Computed values

Q: What does HSE06 give for a (110) slab of ScHfAu4 (space group P4/mmm, #123) (t_film = 7.5 Å)?
A: The E_vac − E_F is 4.46 eV.

Q: What does r²SCAN give for ordered In0.75Ga0.125Al0.125P (space group R3m, #160)?
A: The a-axis lattice constant is 4.097 angstrom and the c lattice constant is 80.49 angstrom.

Q: What does PBEsol give for HfTiNiSi2 (space group Pmc21, #26)?
A: The compression modulus is 171 GPa.

Task: estimate the r²SCAN result for a (110) slab of NbRh4Al5 (space group P4/mmm, #123) (t_film = 8.3 Å).
Answer: surface formation energy 2.03 J/m^2

Q: What does r²SCAN give for a neutral H interstitial in YPd7Si2 (space group I4/mmm) (30-atom cell)?
A: The max. displacement of host atoms is 0.087 angstrom.

Task: estimate the PBEsol0 result for N substituting for O (next to 2 Ti) in Ba3Ti2PbO9 (space group P-3m1) (1 in 18).
Answer: net magnetic moment of the simulation cell (spin only) 1 Bohr magnetons and largest atomic spin magnetic moment 0.620 Bohr magnetons

Task: estimate the r²SCAN result for MnIr5 (space group P2/m).
Answer: computed band-gap energy 0.00 eV

Q: What does HSE06 give for Co4NiCu2 (space group C2/m, #12) (remark: doubtful)?
A: The ΔE_mix vs. C2/m Co5Cu2 and C2/m Ni5Cu2 is -30.13 meV/atom.

Q: What does HSE06 give for a (110) slab of TaWN2 (space group Cmc21, #36) (t_film = 4.1 Å)?
A: The E_vac − E_F is 3.29 eV.

Q: What does HSE06 give for Hf substituting for V (next to 8 V) in V8Rh (space group I4/mmm) (1 in 24)?
A: The density of states N(E) averaged over approximately E_F ± 0.4 eV is 0.788 states/eV per atom.

Q: What does r²SCAN give for a (10-10) slab of NaLuSe2 (space group R-3m, #166) (t_film = 10.4 Å)?
A: The E_vac − E_F is 4.30 eV.

Task: estimate the HSE12s result for LaPd9In2 (space group P4/mmm, #123).
Answer: density of states N(E) averaged over approximately E_F ± 0.4 eV 0.327 states/eV per atom

Q: What does PET-OMAD-S (machine-learned potential) give for In3Au (space group Fm-3m)?
A: The enthalpy of formation is 0.00 eV/atom.

Q: What does HSE06 give for MgZrSb (space group P4/nmm, #129)?
A: The density of states N(E) averaged over approximately E_F ± 0.2 eV is 0.215 states/eV per atom.

Task: estimate the PBEsol result for neutral antisite Sn on the Zn sublattice (SnZn) in a sheet of SnZnSeTe (36-atom simulation cell).
Answer: computed largest eigenvalue gap in the neighborhood of the Fermi level 0.661 eV and computed highest occupied to lowest unoccupied eigenvalue gap 0.661 eV

Task: estimate the HSE06 result for HfCu4Zn4 (space group I4/mmm) (remark: doubtful: it includes the strain energy of another functional's geometry).
Answer: enthalpy of formation -0.05 eV/atom

Task: estimate the PBEsol result for Ti2TaSi2 (space group P4/mbm, #127).
Answer: volume per atom 15.0 Å^3/atom

Q: What does r2SCAN+SOC give for RhPt5Pd4 (space group P4/mmm, #123)?
A: The density of states N(E) averaged over approximately E_F ± 0.2 eV is 1.554 states/eV per atom.

Q: What does HSE03 give for a (10-10) slab of LaScNi2Sn2 (space group P-3m1, #164) (t_film = 3.8 Å) (remark: doubtful: it includes the strain energy of another functional's geometry)?
A: The surface formation energy is 1.52 J/m^2.

Task: estimate the PBEsol result for FePTe (space group P21/c).
Answer: volume per atom 16.1 Å^3/atom

Q: What does r²SCAN give for a (001) slab of MoCo2 (space group Cmcm, #63) (t_film = 8.2 Å) (remark: doubtful: it includes the strain energy of another functional's geometry)?
A: The surface formation energy is 2.35 J/m^2.

Task: estimate the PET-OMat-S (machine-learned potential) result for a (100) slab of Cu5Sn (space group Cmmm, #65) (t_film = 7.6 Å).
Answer: surface formation energy 1.20 J/m^2

Q: What does rev-vdW-DF2 give for HfTaS2Se2 (space group Cm, #8) (remark: doubtful: it includes the strain energy of another functional's geometry)?
A: The enthalpy of formation is -1.30 eV/atom.

Q: What does PBEsol give for Li substituting for Cu in Sr2CuF6 (space group Cmce) (1 in 4) (remark: doubtful)?
A: The net magnetic moment of the simulation cell (spin only) is 2 Bohr magnetons.

Q: What does HSE06 give for MgNi4Al8 (space group C2/m, #12)?
A: The density of states N(E) averaged over approximately E_F ± 0.4 eV is 0.254 states/eV per atom.

Task: estimate the r²SCAN result for neutral interstitial Cs (Cs_i) in CsMnO6At (space group P312, #149) (27-atom simulation cell).
Answer: max. displacement of host atoms 0.560 angstrom

Q: What does r²SCAN give for SnTiS2Te2 (space group Imm2)?
A: The crystal density is 4.766 g cm⁻³, the average distance from each atom to its closest neighbor is 2.572 angstrom, the a-axis lattice constant is 7.282 angstrom, the b is 7.976 angstrom, the c lattice constant is 11.66 angstrom and the mean bond length at the Ti site for 6-fold coordination is 2.628 angstrom.

Q: What does r2SCAN+rVV10 give for a substitutional Te impurity at the Ge site (TeGe) in orthorhombic germanium monoselenide (1/16 substitution)?
A: The substitution energy E_sub is 1.40 eV.

Task: estimate the PBEsol result for a substitutional Nb impurity at the Ta site (NbTa) in Sr3Ta2O7 (space group I4/mmm, #139) (1/4 substitution).
Answer: substitution energy E_sub 0.05 eV

Q: What does vdW-DF-C09 give for a (001) slab of NbV2Ga2 (space group C2/m, #12) (t_film = 9.7 Å) (remark: doubtful: it includes the strain energy of another functional's geometry)?
A: The surface formation energy is 2.94 J/m^2.

Q: What does optB88-vdW give for a neutral missing Se atom (VSe) (site 4 of 4) in ordered Ga0.75Al0.25Se (space group P63mc, #186) (48-atom supercell, referenced to the pure elements) (remark: doubtful: it includes the strain energy of another functional's geometry)?
A: The formation enthalpy is 2.54 eV.

Task: estimate the PBEsol result for RhTeS2 (space group R-3m, #166).
Answer: density of states N(E) averaged over approximately E_F ± 0.2 eV 0.307 states/eV per atom and average v_F 6.090 10⁵ m/s